Hf₀.₅Zr₀.₅O₂ (polar orthorhombic, Pca2_1) co-doped with Gd on 3.12% and Sc on 3.12% of cation sites, with charge-compensating vacancies on 1.56% of the O sublattice, σ = 0, single SQS configuration, Hf₁₅Zr₁₅GdScO₆₃ by HSE06 (remark: not checked against measurements) => BH 210 GPa, GH 105 GPa